YSb15 (R3m, no. 160)
functional: DFT (r2SCAN)
unit-cell parameter a: 8.698 Å
c-axis length: 22.81 Å

tetragonal TiBaO3, Sr_Ba defect, 12.5% Sr
functional: hybrid DFT (HSE06)
unit-cell parameter a: 3.943 Å
c-axis length: 4.105 Å
mean dopant–neighbour distance over the 12 closest atoms: 2.801 Å
lattice volume change on a per-atom basis: -1.032 %

Pb2Mg2K3Cs (Pm, no. 6), Sc_Mg defect, 1 in 8
functional: DFT (r2SCAN)
unit-cell parameter a: 7.131 Å
lattice constant b: 6.625 Å
c-axis length: 7.467 Å
mean dopant–neighbour distance over the 2 closest atoms: 2.864 Å
lattice volume change on a per-atom basis: 0.815 %

Ga2Zr2Hf (P4/mbm, no. 127)
functional: DFT (r2SCAN)
unit-cell parameter a: 7.271 Å
c-axis length: 3.720 Å